compound; case; theory; remark; ⁹³Nb quadrupolar coupling constant (C_Q) [MHz]
baddeleyite-type hafnia; Nb substitutional on Hf complexed with an O monovacancy, charge 0, spin 1/2, on the O site with 4 Hf at a mean 2.20 Å, about C1 symmetry, nucleus: Nb with 6 O at 2.04 to 2.24 Å, part of the defect and with the most spin; DD-PBE0 on HSE06 geometries; not checked against measurements; -92.3